First-principles data

| Formula | Symmetry | Case | Functional | Result |
|---|---|---|---|---|
| HfSiO4 | I41/amd | B on O's site | r2SCAN meta-GGA | closest boron–silicon distance, charge state -2 1.81 angstrom; magnitude of the B displacement from its lattice site for defect charge -2 0.36 angstrom; closest boron–silicon distance, charge state -3 1.79 angstrom; magnitude of the B displacement from its lattice site for defect charge -3 0.32 angstrom |
| β-MoSi2 | P6222 | interstitial B | HSE06 hybrid DFT | closest boron–silicon distance, charge state +3 1.98 angstrom; closest boron–silicon distance, charge state +2 1.97 angstrom; closest boron–silicon distance, charge state +1 1.91 angstrom; closest boron–silicon distance, charge state -1 1.86 angstrom |